| compound | symmetry | system | theory | remark | surface energy [J m⁻²] |
|---|---|---|---|---|---|
| Ta₂NbCo₃Si₃ | Imm2 | (051) slab, spin-unpolarized | r²SCAN | may be polar | 2.9 |